Task: estimate the DD-PBE0 on HSE06 geometries result for the beryllium–vacancy complex (Be_{Ga}–v_{Ga}) in wurtzite GaN (charge -2, spin 1, about C1 symmetry, nucleus: Ga with 4 N at 1.92 to 1.96 Å, 5.23 Å from the atom with the most spin).
Answer: quadrupole coupling eQVzz/h of ⁶⁹Ga 12.6 MHz and net spin on the atom (in its Voronoi cell) -0.004 electrons